Simulation summary

compound  system  theory  remark  optical permittivity perpendicular to c  optical permittivity along c
wurtzite-type GaN with strontium substituted on 25% and titanium on 25% of the cation sites  zero external stress, random alloy modelled by one Ga24Sr12Ti12N48 SQS  r²SCAN+rVV10  this method missed its lab check  6.34  6.30
wurtzite-type GaN with beryllium substituted on 25% and germanium on 25% of the cation sites  zero external stress, random alloy modelled by one Ga24Be12Ge12N48 SQS  PBEsol  the same calculation in r2SCAN+rVV10 missed its lab check  5.74  5.93